First-principles data

PW6B95-D3(BJ)//ωB97X-D3(BJ) run on the gas-phase ligand exchange InH2(CH3) + BH3 → InH3 + BH2CH3 (remark: not checked against measurements) finished: ΔrH(298 K) = -36.9 kJ/mol
r2SCAN run on a Si dangling bond (backed by two Si and one O) with B in place of the Si near the interface of HfSiO4 on Si(001), 0.7 Å into the Si from interface 1, the upper (001) face of Si against HfSiO4 (remark: one site in one model; shallow levels aren't counted; a nearby site is lower; a lower state of another sort isn't counted; includes a wider rearrangement of the stack; the carrier is trapped on other atoms nearby) finished: most stable defect charge state with the Fermi energy at the top of the silicon valence band = 1 e, charge state of lowest formation energy at the Si conduction band minimum = 0.00 e
r2SCAN run on MgZn₇Se₈ (space group F-43m, no. 216), Ga(Zn) center, ordered alloy, 24g site, CN = 4 (Se), mean bond 2.46 Å (remark: this charge state isn't settled) finished: nearest-neighbour Ga–Se distance, charge state 0 = 2.57 angstrom, Ga displacement from the ideal lattice site, charge state 0 = 0.08 angstrom
B3LYP-D4/C-PCM run on Si-Si bond cleavage in SiF₃-SiH₂F (a cluster model of silicon) by OH⁻ in aqueous solution, 3 extra explicit H2O, [etchant] = 1 M, associative pathway (remark: this method missed its lab check) finished: Gibbs free energy increase at 25 °C between the two points that define the ωB97M-V barrier = 87.5 kJ/mol
rev-vdW-DF2//r2SCAN+rVV10 run on Si0.5Ge0.5(100)-(2×1), with one H on each dimer atom, etch step Cl2(g) → Cl (on a further Ge) + Cl (on a further Si), with the surface's Si-Ge parted (the first reaction of Cl2 near the Ge-Si back bond of (*Ge)(*Si)(*SiH)GeH), at a site with one Ge that starts bonded to H at 1.54, Si at 2.40, Si at 2.46 and Ge at 2.44 Å, 1.22 nm² cell (remark: r2SCAN+rVV10 missed its lab check on barriers; another bond may react more easily; one random arrangement of the alloy) finished: barrier height ΔE‡ above the adsorbed pre-reaction complex = 0.25 eV, ΔETS vs. isolated reactants = -0.08 eV, reverse barrier height = 2.86 eV, overall reaction barrier, taken as the greatest climb from any state to one after it = 0.25 eV
DD-RSH-CAM run on InAl₃P₄ (space group P-43m, no. 215), Au(Al) center, atomically ordered alloy finished: nearest-neighbour Au–P distance, charge state +2 = 2.42 angstrom, Au displacement from the ideal lattice site, charge state +2 = 0.06 angstrom, nearest-neighbour Au–P distance, charge state +1 = 2.42 angstrom, Au displacement from the ideal lattice site, charge state +1 = 0.08 angstrom, nearest-neighbour Au–P distance, charge state 0 = 2.45 angstrom, Au displacement from the ideal lattice site, charge state 0 = 0.04 angstrom
LAK with a full core hole on r2SCAN geometries run on non-crystalline Ga-Zn oxide of metal composition Ga:Zn = 2:1, O atom (neighbours Ga at 1.87 Å (which has 4 O), Ga at 1.87 Å (4 O), Zn at 1.92 Å (4 O); 3.9 Å from the defect) at an O vacancy (charge 0; the missing O was bonded to 3 Ga; nearest metals Ga at 1.4 Å, Ga at 2.2 Å, Ga at 2.8 Å, Zn at 3.3 Å and Ga at 3.3 Å), broadened by 1 eV, energy scale aligned to the experimental peak of ZnO (remark: not checked against measurements; a learned potential made the glass) finished: oxygen K-edge photoabsorption cross section at peak 1 of 4 = 1.18 Mb, O K-edge absorption cross section at the 2nd of 4 peaks = 0.96 Mb, O K-edge XANES intensity at the top of peak 3 of 4 (as a cross section) = 0.75 Mb, σ_abs at the 4th of 4 O K-edge maxima = 0.64 Mb
rev-vdW-DF2//r2SCAN+rVV10 run on otherwise clean Ge(001)-2×1, reaction SiH2Cl* → SiH2* + Cl* (decomposition of an adsorbed fragment; the group's Cl moves to a surface Ge atom that is bonded to its site, and its Si atom bonds to a surface Ge atom that is bonded to its site) at neighbouring atoms of two dimers in one row (Ge-SiH2Cl and Ge-Cl), 2.56 nm² cell (remark: not checked against measurements; the reference surface relaxed to a lower form) finished: reaction energy = 0.27 eV, reaction energy to the product, at the best site found = 0.18 eV
HSE06 run on rutile GeO2 (space group P42/mnm), vanadium (V, which isn't a vacancy) on Ge's site, net spin 1 μB at charge 0 and 2 μB at charge -1 (remark: such values missed their lab check) finished: FWHM at 0 K of the luminescence from hole capture by a centre of charge -1 = 0.64 eV
rev-vdW-DF2 run on reaction of adsorbed Al(N(CH₃)₂)2 with adsorbed RuCl₂(CO)₃ to give adsorbed Al(N(CH₃)₂)2Cl and RuCl(CO)₃ on the Al/Ru-terminated (110) surface of RuAl (remark: this method puts whole depositions too far uphill) finished: ΔrE for separately adsorbed species = -1.17 eV
HSE06 run on interstitial O near the interface of Al2O3 on cation-terminated In0.5Ga0.5As(001), 5.8 Å into the amorphous Al2O3 from interface 1, the upper cation-terminated (001) face of In0.5Ga0.5As against Al2O3, bonded to 2 Al + 1 O at charge 0, bonded to 3 Al at charge -2 (remark: one site in one model) finished: net spin polarization N↑ − N↓ in charge state -2 = 0.00 μ_B, nearest-neighbour distance of the O atom (O–Al), q = -2 = 1.736 angstrom, Q(O) from IAO analysis, charge state -2 = -0.91 e
HSE06 on r2SCAN+rVV10 geometries run on Ge-doped rocksalt Zn₀.₆₇Mg₀.₃₃O with Ge on 4.17% of cation sites and charge-compensating cation vacancies on 4.17%, fully relaxed, single Zn₂₈Mg₁₆Ge₂O₄₈ SQS (remark: not checked against measurements) finished: VBO vs. wurtzite phase, anion-site alignment = -0.13 eV, CBO with respect to the wurtzite phase (anion-aligned, positive if higher than in wurtzite) = 0.62 eV
PBEsol on HSE06 geometries run on low quartz (silica), As(Si)-Ga(Si), charge +1, spin 1/2, about C1 symmetry, nucleus: Ga with 4 O at 1.75 to 1.94 Å, part of the defect, 1.94 Å from the atom with the most spin (remark: HSE06, which gave the structure, may spread the hole too far) finished: Voronoi spin population of the atom = -0.007 electrons
r2SCAN with half a core hole run on non-crystalline Ga-Zn oxide of metal composition Ga:Zn = 5:1, O atom (of a hydroxyl; neighbours Ga at 1.92 Å (which has 4 O), Ga at 1.95 Å (5 O); H at 0.993 Å; 0.99 Å from the defect) at interstitial H (charge +1; as a hydroxyl; nearest metals Ga at 2.3 Å, Ga at 2.4 Å, Ga at 2.7 Å, Ga at 2.9 Å and Ga at 3.0 Å), broadened by 1 eV, energy scale aligned to the experimental peak of ZnO (remark: not checked against measurements; a learned potential made the glass) finished: oxygen K-edge photoabsorption cross section at peak 1 of 3 = 0.72 Mb, O K-edge absorption cross section at the 2nd of 3 peaks = 1.48 Mb, O K-edge XANES intensity at the top of peak 3 of 3 (as a cross section) = 1.23 Mb
ωB97M-V//ωB97X-D3(BJ) run on gas-phase ligand exchange Cu(dmap)2 + Al(CH3)3 → Cu(dmap)(CH3) + Al(dmap)(CH3)2, dmap: 1-dimethylamino-2-propoxide (remark: not checked against measurements) finished: ΔrH(298 K) = -68.3 kJ/mol, molar Gibbs energy change on reaction at 100 °C and a pressure of 1 bar = -73.3 kJ/mol, molar Gibbs energy change on reaction at 200 °C and a pressure of 1 bar = -76.0 kJ/mol, molar Gibbs energy change on reaction at 300 °C and a pressure of 1 bar = -78.9 kJ/mol, molar Gibbs energy change on reaction at 400 °C and a pressure of 1 bar = -82.0 kJ/mol
rev-vdW-DF2 run on pristine Ir(111), band of the antisymmetric C-H stretch of CH3 bonded to Al and Ir (the lower in wavenumber of 2 such; one mode per cell) at the reacting site before the step Cl* + AlMe2* → AlMe2Cl (earlier: AlMe2Cl monomer dissociates at its bond to Cl), cell area 1.0 nm² finished: bond length averaged over the stretching bonds = 1.109 angstrom